When cleavage fracture on a (100) plane decorated with Cu_Ti substitutional defects in cubic TiN [Fm3̄m, no. 225] (2.79 Cu per nm² or 1 per 4 primitive cells of the plane, neutral cell, cut between atomic planes 2.12 Å apart, with Ti and N outermost on both sides) is calculated with r2SCAN (remark: not checked against measurements), the E_seg per Cu atom (bulk → relaxed cleavage surface, negative values weaken cohesion) is -0.51 eV, the relative change in relaxed W_sep vs. the pure crystal is -7.7 % and the ideal work of separation to form two relaxed surfaces is 2.73 J m⁻².